DFT results

Fm-3m MgO(100) on I41/a HfGeO4(001) by r2SCAN+rVV10 -> work of separation 0.936 J/m², minimum atom–atom distance between film and substrate 1.92 Å, interface dipole potential -1.50 eV
AlP(110)/SiC(110) (F-43m) interface by r2SCAN+rVV10 with HSE06 band edges -> VBO (AlP − SiC) 0.193 eV, CBO (AlP − SiC) 0.235 eV
I4/mmm In(101) on Fm-3m K2Te(111) by r2SCAN+rVV10 -> minimum atom–atom distance between film and substrate 3.31 Å, interface dipole potential 1.99 eV
NiTe$_{4}$Ti$_{2}$ [No. 12] by r²SCAN -> atomic volume 23.3 A^3/atom
MgHf3N [Pm-3m] by r²SCAN -> atomic volume 17.7 A^3/atom
junction between HgZnTe (6.25% Hg) and MgS (substrate: CdS$_{0.965}$Se$_{0.035}$(001)) by HSE06 with spin–orbit coupling -> CBO (MgS − Hg$_{0.0625}$Zn$_{0.9375}$Te) -0.0194 eV, VBO (Hg$_{0.0625}$Zn$_{0.9375}$Te − MgS) 2.50 eV, calculated band gap E$_{g}$ of Hg$_{0.0625}$Zn$_{0.9375}$Te 1.81 eV, calculated band gap E$_{g}$ of MgS 4.29 eV
hexagonal GaN(11-20)/Si(100) interface by r2SCAN+rVV10 with HSE06 band edges -> VBO (GaN − Si) -2.21 eV, CBO (GaN − Si) -0.126 eV [lab value: the interface of GaN with Si: valence band offset 1.8 eV (in size), conduction band offset 0.5 eV (in size)]
BBaCsF$_{4}$H$_{4}$O$_{4}$Zn [No. 82] by r²SCAN -> ΔH$_{f}$ -2.26 eV per atom